DFT results

With LAK on r2SCAN geometries, we obtain for a Ga atom (bonded to 4 O at 1.82 to 1.88 Å) in amorphous InGaZnO4 (defect-free, quenched sample 6) (remark: such values missed their lab check; a learned potential made the glass; the sign means little, as η is near 1) a C_Q (e²qQ/h) of ⁷¹Ga of -13.5 MHz.
Calculations on a Ga atom (bonded to 4 O; to 5 O without the defect; 2.15 Å from the defect) at an O vacancy (charge +2; the missing O was bonded to 1 In, 2 Ga and 1 Zn; nearest metals Zn at 2.0 Å, In at 2.1 Å, Ga at 2.2 Å, Ga at 2.3 Å and In at 3.7 Å) in amorphous In-Ga-Zn-O (In:Ga:Zn = 3:1:2) with LAK on r2SCAN geometries (remark: such values missed their lab check; a learned potential made the glass; includes a lasting rearrangement of the glass) yield a C_Q (e²qQ/h) of ⁷¹Ga of -12.7 MHz.